Compound  Space group  System  Method  Atomic volume [Å³ per atom]
AuInNiSn  P3m1, no. 156  -0.75% biaxial strain in the (11-20) plane  HSEsol+SOC  18.7